BaNiO2 (space group P3121) by DFT (PBEsol) => elastic stiffness coefficient c44 40.12 GPa, highest Γ-point phonon frequency of the simulation cell 550.7 cm-1, maximum spin magnetic moment on a single atom 1.379 Bohr magnetons, polycrystalline Poisson's ratio ν (Hill average) 0.353, polycrystalline longitudinal sound velocity 4.846 km s⁻¹, speed of sound (shear waves, polycrystal) 2.309 km s⁻¹
V4Sr5O15 (space group #164) by PET-OMAD-S (machine-learned potential) => elastic stiffness coefficient c44 43.74 GPa, highest Γ-point phonon frequency of the simulation cell 865.6 cm-1, polycrystalline Poisson's ratio ν (Hill average) 0.303, polycrystalline longitudinal sound velocity 6.283 km s⁻¹, speed of sound (shear waves, polycrystal) 3.340 km s⁻¹, Debye temperature from elastic constants 491.2 K